DFT results

Q: What does DFT-r2SCAN give for V$_{3}$HfN$_{2}$ (Amm2)?
A: The D$_{calc}$ is 8.491 g/cm^3, the average nearest-neighbor distance ⟨d$_{NN}$⟩ is 2.004 Å, the lattice parameter a is 2.974 Å, the cell parameter along the b axis is 6.598 Å, the lattice constant c is 7.163 Å and the V-site bond length averaged over the 3 nearest neighbours is 1.995 Å.

Task: estimate the DFT-r2SCAN result for W$_{2}$VNb (Fm$\bar{3}$m).
Answer: D$_{calc}$ 13.59 g/cm^3, average nearest-neighbor distance ⟨d$_{NN}$⟩ 2.728 Å, lattice parameter a 6.300 Å and W-site bond length averaged over the 8 nearest neighbours 2.728 Å

Q: What does DFT-r2SCAN give for Hf2Ti4CN3 (C2)?
A: The D$_{calc}$ is 7.989 g/cm^3, the average nearest-neighbor distance ⟨d$_{NN}$⟩ is 2.116 Å, the lattice parameter a is 5.196 Å, the cell parameter along the b axis is 9.650 Å, the lattice constant c is 5.195 Å and the β (conventional cell) is 106.0 °.

Task: estimate the DFT-r2SCAN result for InBSb2 (C222).
Answer: D$_{calc}$ 6.759 g/cm^3, average nearest-neighbor distance ⟨d$_{NN}$⟩ 2.586 Å, lattice parameter a 3.315 Å, cell parameter along the b axis 6.639 Å, lattice constant c 8.240 Å and B-site bond length averaged over the 6 nearest neighbours 2.687 Å

Q: What does DFT-PBEsol give for Ba$_{3}$SSe$_{2}$ (P$\bar{3}$m1)?
A: The D$_{calc}$ is 4.909 g/cm^3, the average nearest-neighbor distance ⟨d$_{NN}$⟩ is 3.226 Å, the lattice parameter a is 4.577 Å, the lattice constant c is 11.22 Å and the Ba-site bond length averaged over the 6 nearest neighbours is 3.238 Å.

Q: What does DFT-r2SCAN give for Ti$_{2}$Hf$_{2}$C$_{3}$ (I4/mmm)?
A: The D$_{calc}$ is 8.920 g/cm^3, the average nearest-neighbor distance ⟨d$_{NN}$⟩ is 2.178 Å, the lattice parameter a is 4.541 Å, the lattice constant c is 8.826 Å and the Ti-site bond length averaged over the 4 nearest neighbours is 2.238 Å.

Task: estimate the r²SCAN+rVV10 result for Pb$_{4}$Br$_{4}$I$_{3}$Cl (Cm).
Answer: D$_{calc}$ 5.687 g/cm^3, average nearest-neighbor distance ⟨d$_{NN}$⟩ 3.043 Å, lattice parameter a 14.31 Å, cell parameter along the b axis 8.901 Å, lattice constant c 8.368 Å and β (conventional cell) 121.0 °

Q: What does DFT-r2SCAN give for GaKBr$_{3}$ (C2/m)?
A: The D$_{calc}$ is 3.278 g/cm^3, the average nearest-neighbor distance ⟨d$_{NN}$⟩ is 2.590 Å, the lattice parameter a is 12.49 Å, the cell parameter along the b axis is 7.477 Å, the lattice constant c is 8.217 Å and the β (conventional cell) is 113.0 °.

Q: What does DFT-r2SCAN give for InGa5Te4 (Cm)?
A: The D$_{calc}$ is 6.242 g/cm^3, the average nearest-neighbor distance ⟨d$_{NN}$⟩ is 2.896 Å, the lattice parameter a is 17.55 Å, the cell parameter along the b axis is 4.139 Å, the lattice constant c is 7.202 Å and the β (conventional cell) is 97.89 °.

Q: What does DFT-HSE06 give for CaCsCO$_{3}$F (P$\bar{6}$m2)?
A: The D$_{calc}$ is 3.646 g/cm^3, the average nearest-neighbor distance ⟨d$_{NN}$⟩ is 1.843 Å, the lattice parameter a is 5.255 Å, the lattice constant c is 4.799 Å and the Cs-site bond length averaged over the 9 nearest neighbours is 2.992 Å.

Q: What does DFT-PBEsol give for Fe6InSi (P4/mmm)?
A: The D$_{calc}$ is 8.419 g/cm^3, the average nearest-neighbor distance ⟨d$_{NN}$⟩ is 2.443 Å, the lattice parameter a is 3.979 Å, the lattice constant c is 5.954 Å and the In-site bond length averaged over the 14 nearest neighbours is 2.702 Å.

Task: estimate the DFT-r2SCAN result for H-phase AlTi$_{2}$C.
Answer: D$_{calc}$ 4.036 g/cm^3, average nearest-neighbor distance ⟨d$_{NN}$⟩ 2.299 Å, lattice parameter a 3.055 Å, lattice constant c 13.72 Å and Ti-site bond length averaged over the 3 nearest neighbours 2.103 Å
When it is measured, the density is 4.1 g/cm³ (211 MAX phase) and a = 3.04 Å (Cr2AlC type).

Task: estimate the DFT-r2SCAN result for In5AlN4As2 (P3m1).
Answer: D$_{calc}$ 6.098 g/cm^3, average nearest-neighbor distance ⟨d$_{NN}$⟩ 2.225 Å, lattice parameter a 3.670 Å, lattice constant c 18.84 Å and avg. 1NN shell distance (In site) 2.199 Å

Q: What does DFT-HSE06 give for CdInF$_{3}$ (Pm$\bar{3}$m)?
A: The D$_{calc}$ is 5.338 g/cm^3, the average nearest-neighbor distance ⟨d$_{NN}$⟩ is 2.412 Å, the lattice parameter a is 4.455 Å and the Cd-site bond length averaged over the 6 nearest neighbours is 2.227 Å.

Task: estimate the DFT-PBEsol result for cubic perovskite NbBaO$_{3}$ (Pm$\bar{3}$m).
Answer: D$_{calc}$ 6.843 g/cm^3, average nearest-neighbor distance ⟨d$_{NN}$⟩ 2.205 Å, lattice parameter a 4.072 Å and Nb-site bond length averaged over the 6 nearest neighbours 2.036 Å
As measured, NbBaO3 (Pm-3m) has a = 4.093 Å (perovskite, second of two samples, powder diffraction).

Task: estimate the DFT-r2SCAN result for AlScCdSe$_{3}$Te (P1).
Answer: D$_{calc}$ 4.399 g/cm^3, average nearest-neighbor distance ⟨d$_{NN}$⟩ 2.496 Å, lattice parameter a 5.868 Å, cell parameter along the b axis 5.923 Å, lattice constant c 7.213 Å and Sc-site bond length averaged over the 4 nearest neighbours 2.634 Å